compound & symmetry & theory & result \\
\hline
monoclinic RbTlTeSe$_4$ & Cm, #8 & r²SCAN+rVV10 & Rb 4p PDOS per atom integrated over occupied states 6.0; Rb 4p-band center vs. VBM (occupied states) -10.73 eV; Tl 6s PDOS per atom integrated over occupied states 1.9; Tl 6s-band center vs. VBM (occupied states) -4.74 eV; Tl 6p PDOS per atom integrated over occupied states 1.0; Te 5s PDOS per atom integrated over occupied states 1.9 \\
triclinic C$_{13}$H$_4$F$_5$N & P$\bar{1}$, #2 & r²SCAN+rVV10 & calculated band gap 1.93 eV \\